Computed values

compound; space group; case; method; remark; result
monoclinic hafnia; -; Sc_{Hf}–Sn_{Hf} pair; r2SCAN; -; "metastable transition level above valence band (-1/-2) 4.16 eV; metastable transition level above valence band (-2/-3) 3.75 eV"
monoclinic zirconium dioxide; No. 14; Sr_{Zr}–Y_{Zr} pair; r2SCAN; -; metastable transition level above valence band (-2/-3) 0.56 eV
sapphire (aluminum oxide); -; C_{Al}–O_{i} pair; HSE06; "some electrons of C_Al–O_i(-5) may be the host's own; C_Al–O_i(-5) may not be converged"; "metastable transition level above valence band (-4/-5) 7.19 eV; metastable transition level below conduction band (-4/-5) 0.91 eV; metastable transition level above valence band (-5/-6) 8.06 eV; metastable transition level below conduction band (-5/-6) 0.05 eV"
HfZrO4; Pc; vacancy of O next to interstitial H, an ordered alloy; r2SCAN; -; metastable transition level above valence band (+3/+2) 2.91 eV